Calculated properties

* cubic yttrium sesquioxide, (V$_{Y}$–Zr$_{Y}$) defect complex, charge -1, spin 1/2, on the Y site with 6 O at a mean 2.28 Å and the Y site with 6 O at a mean 2.28 Å, about C1 symmetry, nucleus: Y with 6 O at 2.11 to 2.40 Å, 2.4 Å from the atom with the most spin: DFT-HSE06 (remark: this charge is never the stable one; the isotropic part lacks core polarization) principal ⁸⁹Y hyperfine value (smallest in size) 3.86 MHz, principal ⁸⁹Y hyperfine value (middle in size) 5.81 MHz, principal ⁸⁹Y hyperfine value (largest in size) 6.17 MHz